formula & system & theory & remark & result \\
\hline
α-cristobalite SiO2(101) with 4.9 single silanols per nm² & reaction O-H* + B2H6 → O-B2H5* + H2 (first ligand exchange), 1.63 nm² cell & transition-state theory on ωB97M-V//r2SCAN+rVV10 with a CCSD(T) cluster correction & r2SCAN+rVV10 missed its lab check on barriers; a lower path may exist; other bonds change too & base-10 logarithm of the per-site rate (s⁻¹, per free site) of barrier crossing from the gas at 1 Torr and 100 °C -9.2; base-10 logarithm of the per-site rate (s⁻¹, per free site) of barrier crossing from the gas at 1 Torr and 200 °C -6.8; base-10 logarithm of the per-site rate (s⁻¹, per free site) of barrier crossing from the gas at 1 Torr and 300 °C -5.3; base-10 logarithm of the per-site rate (s⁻¹, per free site) of barrier crossing from the gas at 1 Torr and 400 °C -4.2; log10 of the surface reaction rate constant in s⁻¹, starting from the adsorbed state, at 100 °C -2.6; log10 of the surface reaction rate constant in s⁻¹, starting from the adsorbed state, at 200 °C 0.4 \\
Si(100)-(2×1), with one H on each dimer atom & etch step H2O2(g) → H2O (near the surface, with no covalent bond to it) + O (on its neighbour Si and the site's own Si), with the surface's Si-Si (the named bond) parted (the first reaction of H2O2 near the Si-Si back bond of (*Si)2Si(OH)2; once the site has reacted with 1 H2O), 1.18 nm² cell & transition-state theory on HSE06-D3(BJ)//r2SCAN+rVV10 & r2SCAN+rVV10 missed its lab check on barriers; another bond may react more easily & log10 of the rate per empty site in s⁻¹ for gas-phase reactant at 1 Torr crossing the barrier at 25 °C -7.8; log10 of the rate per empty site in s⁻¹ for gas-phase reactant at 1 Torr crossing the barrier at 250 °C -3.9; log10 of the rate per empty site in s⁻¹ for gas-phase reactant at 1 Torr crossing the barrier at 600 °C -1.7; log10 of the surface reaction rate constant in s⁻¹ at 25 °C, from the adsorbed state -4.9; log10 of the surface reaction rate constant in s⁻¹ at 250 °C, from the adsorbed state 2.5; log10 of the surface reaction rate constant in s⁻¹ at 600 °C, from the adsorbed state 6.5 \\
H-passivated 4H-SiC(000-1) & reaction SiCl2(g) + H* → SiHCl2* (insertion in a surface bond) at a surface C atom, periodic surface cell, 0.98 nm² & transition-state theory on RPBE//r2SCAN+rVV10 & not checked against measurements & base-10 logarithm of the per-site rate (s⁻¹, per free site) of barrier crossing from the gas at 1 Torr and 1100 °C -6.3; base-10 logarithm of the per-site rate (s⁻¹, per free site) of barrier crossing from the gas at 1 Torr and 1350 °C -4.9; base-10 logarithm of the per-site rate (s⁻¹, per free site) of barrier crossing from the gas at 1 Torr and 1600 °C -3.8 \\
amorphous Si3N4 with NH2 and NH surface densities of 4.3 and 4.3 nm⁻² & etch step (*N)3SiF + HF(g) → (*N)2SiF2 + *NH (HF breaking the Si-N back bond), reacting Si: initial d(Si-F) = 1.61 Å, d(Si-N) = 1.74, 1.74, 1.75 Å, 1.75 Å bond broken, 1.16 nm² supercell & transition-state theory on rev-vdW-DF2//r2SCAN+rVV10 & r2SCAN+rVV10 missed its lab check on barriers; its edge-sharing tetrahedra may be unusually reactive; one patch of a glass that a learned potential made; one site of one small amorphous model; the surface is metastable, as it has a lower form & log10 reaction rate (s⁻¹ per free site, from gas, 1 Torr, 250 °C) -8.4; log10 reaction rate (s⁻¹ per free site, from gas, 1 Torr, 600 °C) -4.1; log10 k (k in s⁻¹, reaction from the adsorbed state, 25 °C) -16.7; log10 k (k in s⁻¹, reaction from the adsorbed state, 250 °C) -4.3; log10 k (k in s⁻¹, reaction from the adsorbed state, 600 °C) 2.2 \\
H-covered GaP(001)-2×2 & reaction Ga(CH3)3(g) + H* → Ga(CH3)2* + CH4(g) (exchange with a surface group; the molecule's C atom bonds to the surface group's H atom, and the rest of the molecule stays on the surface) at a surface P atom, one H on each dimer, 1.18 nm² cell & transition-state theory on HSE06-D3(BJ)//r2SCAN+rVV10 & not checked against measurements & base-10 logarithm of the per-site rate (s⁻¹, per free site) of barrier crossing from the gas at 1 Torr and 400 °C -1.2; base-10 logarithm of the per-site rate (s⁻¹, per free site) of barrier crossing from the gas at 1 Torr and 550 °C -0.9; base-10 logarithm of the per-site rate (s⁻¹, per free site) of barrier crossing from the gas at 1 Torr and 700 °C -0.7; log10 of the surface reaction rate constant in s⁻¹, starting from the adsorbed state, at 400 °C 3.9; log10 of the surface reaction rate constant in s⁻¹, starting from the adsorbed state, at 550 °C 5.4; log10 of the surface reaction rate constant in s⁻¹, starting from the adsorbed state, at 700 °C 6.5 \\
Ge(100)-2×1 covered by SH and H (one each per dimer), same-side SH arrangement along the dimer row & reaction S-H* + MoO2Cl2 → S-MoO2Cl* + HCl (first ligand exchange), periodic surface cell, 1.28 nm² & transition-state theory on HSE06-D3(BJ)//r2SCAN+rVV10 with a ωB97M-V cluster correction & r2SCAN+rVV10 missed its lab check on barriers & base-10 logarithm of the per-site rate (s⁻¹, per free site) of barrier crossing from the gas at 1 Torr and 100 °C -1.4; base-10 logarithm of the per-site rate (s⁻¹, per free site) of barrier crossing from the gas at 1 Torr and 200 °C -1.2; base-10 logarithm of the per-site rate (s⁻¹, per free site) of barrier crossing from the gas at 1 Torr and 300 °C -1.0; base-10 logarithm of the per-site rate (s⁻¹, per free site) of barrier crossing from the gas at 1 Torr and 400 °C -0.9; log10 of the surface reaction rate constant in s⁻¹, starting from the adsorbed state, at 100 °C 2.1; log10 of the surface reaction rate constant in s⁻¹, starting from the adsorbed state, at 200 °C 4.2 \\
Cl-terminated (-111) surface of monoclinic HfO2 with 9.2 Cl atoms per nm² & ligand transfer Cl* + Hacac → acac* + HCl, which hands acac to a top Hf atom (originally bonded to 4 O and 3 Cl), 1.31 nm^2 surface supercell & transition-state theory on HSE06-D3(BJ)//r2SCAN+rVV10 & r2SCAN+rVV10 missed its lab check on barriers; a higher saddle may lie on the way; a lower path may exist; includes the strain of a crowded layer & log10 of the rate per empty site in s⁻¹ for gas-phase reactant at 1 Torr crossing the barrier at 150 °C -8.9; log10 of the rate per empty site in s⁻¹ for gas-phase reactant at 1 Torr crossing the barrier at 250 °C -7.2; log10 of the rate per empty site in s⁻¹ for gas-phase reactant at 1 Torr crossing the barrier at 350 °C -6.0; log10 of the surface reaction rate constant in s⁻¹ at 150 °C, from the adsorbed state -3.2; log10 of the surface reaction rate constant in s⁻¹ at 250 °C, from the adsorbed state -0.3; log10 of the surface reaction rate constant in s⁻¹ at 350 °C, from the adsorbed state 1.7 \\
hydrogen-terminated Si(001)-2×1 surface & reaction Si2H6(g) + H* → SiH3* + SiH4(g) (exchange with a surface group; the two bonds swap partners) at a surface Ge atom next to Ge, periodic surface cell, 2.36 nm² & transition-state theory on r2SCAN+rVV10 & not checked against measurements & base-10 logarithm of the per-site rate (s⁻¹, per free site) of barrier crossing from the gas at 1 Torr and 400 °C -11.7; base-10 logarithm of the per-site rate (s⁻¹, per free site) of barrier crossing from the gas at 1 Torr and 600 °C -8.2; base-10 logarithm of the per-site rate (s⁻¹, per free site) of barrier crossing from the gas at 1 Torr and 800 °C -6.0; base-10 logarithm of the per-site rate (s⁻¹, per free site) of barrier crossing from the gas at 1 Torr and 1000 °C -4.5; log10 of the surface reaction rate constant in s⁻¹, starting from the adsorbed state, at 400 °C -3.2; log10 of the surface reaction rate constant in s⁻¹, starting from the adsorbed state, at 600 °C 0.6 \\
H-covered Si(001)-(2×1) whose reaction site has one P atom directly underneath & reaction SiCl2(g) + H* → SiHCl2* (insertion in a surface bond) at a surface Si atom, periodic surface cell, 2.36 nm² & transition-state theory on r2SCAN+rVV10 & not checked against measurements; a barrierless path may exist; its electronic state is in doubt; other bonds change too & base-10 logarithm of the per-site rate (s⁻¹, per free site) of barrier crossing from the gas at 1 Torr and 600 °C 4.3; base-10 logarithm of the per-site rate (s⁻¹, per free site) of barrier crossing from the gas at 1 Torr and 800 °C 3.9; base-10 logarithm of the per-site rate (s⁻¹, per free site) of barrier crossing from the gas at 1 Torr and 1000 °C 3.7 \\
bare α-MoO3(010) & ligand transfer O* + SOCl2 → O-SOCl* + Cl*, which hands Cl to a top Mo atom (originally bonded to 6 O), 1.29 nm² cell & transition-state theory on HSE06-D3(BJ)//r2SCAN+rVV10 & not checked against measurements; a lower path may exist; the slab may be too thin & log10 of the rate per empty site in s⁻¹ for gas-phase reactant at 1 Torr crossing the barrier at 150 °C -22.6; log10 of the rate per empty site in s⁻¹ for gas-phase reactant at 1 Torr crossing the barrier at 250 °C -18.2; log10 of the rate per empty site in s⁻¹ for gas-phase reactant at 1 Torr crossing the barrier at 350 °C -15.2; log10 of the surface reaction rate constant in s⁻¹ at 150 °C, from the adsorbed state -14.4; log10 of the surface reaction rate constant in s⁻¹ at 250 °C, from the adsorbed state -9.5; log10 of the surface reaction rate constant in s⁻¹ at 350 °C, from the adsorbed state -6.1 \\
clean AlN (10-10) & reaction SiH4(g) → SiH3* + H* (dissociative adsorption; SiH3 goes to the N atom and H to the Al atom) at two bonded surface atoms (bare Al and bare N), periodic surface cell, 1.23 nm² & transition-state theory on rev-vdW-DF2//r2SCAN+rVV10 & r2SCAN+rVV10 missed its lab check on barriers & base-10 logarithm of the per-site rate (s⁻¹, per free site) of barrier crossing from the gas at 1 Torr and 1100 °C 3.9; base-10 logarithm of the per-site rate (s⁻¹, per free site) of barrier crossing from the gas at 1 Torr and 1350 °C 3.8; base-10 logarithm of the per-site rate (s⁻¹, per free site) of barrier crossing from the gas at 1 Torr and 1600 °C 3.7; log10 of the surface reaction rate constant in s⁻¹, starting from the adsorbed state, at 1100 °C 11.6 \\
α-AlF3(01-12) with one added AlF3 unit & ligand transfer F* + SiCl4 → Cl* + SiFCl3, which hands Cl to the added Al atom (originally bonded to 5 F; already with 2 Cl in place of as many F), 1.92 nm² cell & transition-state theory on RPBE//r2SCAN+rVV10 & r2SCAN+rVV10 missed its lab check on barriers; a higher saddle may lie on the way; the barrier may be largely the molecule's release from another site; the products lie above the transition state & log10 of the rate per empty site in s⁻¹ for gas-phase reactant at 1 Torr crossing the barrier at 150 °C -16.1; log10 of the rate per empty site in s⁻¹ for gas-phase reactant at 1 Torr crossing the barrier at 250 °C -12.8; log10 of the rate per empty site in s⁻¹ for gas-phase reactant at 1 Torr crossing the barrier at 350 °C -10.5 \\